DFT results

When B6Nb2Ta (R-3m) is calculated with r2SCAN, the N(E) within ~0.2 eV of EF is 0.334 states/eV per atom.